DFT results

uncovered Pt(111) substrate, one impact of a neutral 6.8 eV Xe atom, polar angle of incidence 45°, impact parameters of 1.09 Å and 1.00 Å with respect to two first-layer Pt atoms, surface temperature 0 K by r2SCAN molecular dynamics (remark: one trajectory, not a mean) → maximum penetration depth of Xe below the topmost surface atom (negative if above it) -1.92 Å, closest approach d_min of the incident particle to any Pt atom 2.14 Å, maximum E_recoil over all Pt atoms of the slab 1.89 eV